Simulation summary

- h-BN (P63/mmc, No. 194), C_B–C_B center, at the measured lattice, charge +1, spin 1/2, about C2v symmetry, nucleus: B with 3 N at 1.44 to 1.47 Å, 2.5 Å from the atom with the most spin, mean of 2 alike: DD-PBE0 on HSE06 geometries ¹¹B isotropic HFCC 1.56 MHz, dipolar hyperfine coupling T of ¹¹B (A∥ = a_iso + 2T) 1.35 MHz, nuclear quadrupole coupling constant of ¹¹B 3.51 MHz, spin-up minus spin-down electron count in the atom's Voronoi cell 0.024 electrons